First-principles data

formula	theory	result
GaP(110) on SnO2(110)	r2SCAN+rVV10	W_sep 1.51 J/m^2; shortest distance across the interface 1.67 Å; dipole potential step across the interface -0.86 eV
YVO4(110)/ZnRh2O4(111) heterostructure	r2SCAN+rVV10 with HSE06 band edges	VBM of YVO4 relative to ZnRh2O4 -2.90 eV; CBM of YVO4 relative to ZnRh2O4 -1.38 eV